Computed values

Task: estimate the r2SCAN meta-GGA result for an interstitial H atom in cubic ordered Mg0.125Zn0.875Se [F-43m] (an ordered alloy).
Answer: Bader charge on H for defect charge state q = +1 -0.10 e and Bader charge on H for defect charge state q = -1 -0.60 e